Calculated properties

| Formula | Space group | Functional | Volume per atom [Å³/atom] |
|---|---|---|---|
| Ag1 Rh5 Sc6 | Immm | DFT (r2SCAN) | 17 |